r2SCAN+rVV10 predicts that the removal of one surface atom as SiF4(g) on OH-capped Si(111) with 7.8 OH per nm² swapped for F (one OH on every top Si before exchange) (1.15 nm² surface cell) (remark: not checked against measurements; an upper bound) has a removal energy of the most easily removed site found, with surface species providing any ligands of 4.76 eV.

GGA-PBEsol gives the band of the bend of OH bonded to three Al (the higher in wavenumber of 2 such; 3 modes per cell) at the reacting site before the step O-H* + SiMe3(NMe2) → O-SiMe3* + HNMe2 on surface-hydroxylated α-Al₂O₃(11̄02) with both non-bridging (4.1 nm⁻²) and bridging (4.1 nm⁻²) OH (cell area 1.2 nm²) (remark: such values missed their lab check in r2SCAN+rVV10) an intensity-weighted mean harmonic frequency of 1266 cm^-1.

GGA-PBEsol predicts that the band of the Si-O stretch of O bonded to Hf and Si (mixed with the Hf-O stretch of O bonded to Hf and Si; one mode per cell) at the reacting site after the step O-H* + HfCp2Cl2 → O-Hf(C5H5)2Cl* + HCl on (101)-oriented alpha-cristobalite SiO₂ with 4.9 Q3 Si-OH surface sites per nm² (cell area 1.6 nm²) (remark: the product may have lower forms) has a mean length of the bonds involved in the stretch of 1.614 Å.

RPBE//rev-vdW-DF2 gives SiCl4 adsorbed on Si-terminated tetragonal MoSi2(112) precovered with 14.5 F per nm² (1.24 nm² cell) (remark: the same calculation in rev-vdW-DF2 missed its lab check on clean surfaces; the surface itself rearranges; the layer has a lower arrangement that the search missed; may include a further rebuilding of the surface) an E_ads (negative if bound) of 0.45 eV and an adsorption energy difference from the bare surface (positive if weaker) of 0.22 eV.

harmonic transition-state theory on optB88-vdW//rev-vdW-DF2 predicts that the SiH₂Cl₂* → SiHCl₂* + H* step on Si-terminated CoSi₂(111) at an acetylacetonate (acac) precoverage of 3.4 nm⁻² (1.49 nm² cell, acac: acetylacetonate) (remark: the same calculation in rev-vdW-DF2 missed its lab check on clean surfaces' barriers; the surface itself rearranges; the layer rearranges into a lower form than its reference; an adsorbed state may be short-lived; the layer has a lower arrangement that the search missed; counts from the reactant's rearranged layer; the top may be too high, as its layer is in a higher form than the reactant's) has a log10(kf/s⁻¹) at 200 °C of 6.4, a log10(kf/s⁻¹) at 300 °C of 7.4 and a log10(kf/s⁻¹) at 400 °C of 8.1.

ωB97M-V/SMD//B3LYP-D4 gives the aqueous cleavage of the Si-Si bond of Si(OH)3-Si(SiH3)2GeH3 (a cluster model of SiGe) by OH⁻ (3 further explicit waters, etchant at 1 mol/L, associative path) (remark: this method missed its lab check) a complexation free energy at 25 °C (reactant complex minus separated reactants) of -21.9 kJ/mol, a ΔG_TS1 referenced to the separate reactants (Si–O bond making and H transfer, T = 25 °C) of 32.8 kJ/mol, a relative free energy ΔG of the adduct IM1 at 25 °C (separated reactants taken as zero) of 3.5 kJ/mol, a ΔG of the second intermediate vs. separated reactants (bond broken, new group bound to the center, 25 °C) of -62.2 kJ/mol, a Gibbs energy ΔG of transition state 3 (hydrogen transfer step) with respect to infinitely separated reactants at 25 °C of -36.9 kJ/mol and a product-complex free energy at 25 °C, referenced to the free reactants of -107.8 kJ/mol.

optB88-vdW//rev-vdW-DF2 gives dissociation of adsorbed H₂ into 2 adsorbed H on Ir(211) precovered with 2.2 MeCp per nm² (surface cell area 1.82 nm²) (remark: not checked against measurements; it may split as it lands) a reaction energy at infinite separation of the adsorbed species of -1.07 eV.

r²SCAN predicts that an In atom (bonded to 5 O; 3.71 Å from the defect) at two interstitial H from a split H2 (charge 0; as one H on metal and a hydroxyl; the metals nearest to either H are Zn at 1.6 Å, Ga at 2.5 Å, Zn at 2.5 Å, Ga at 3.2 Å and In at 3.7 Å) in amorphous InGaZnO₄ with a low mass density of 4.75 g cm⁻³ (remark: such values missed their lab check, which had only other elements; a learned potential made the glass) has a ¹¹⁵In quadrupolar coupling constant C_Q of 209 MHz and an electric field gradient asymmetry parameter of 0.59.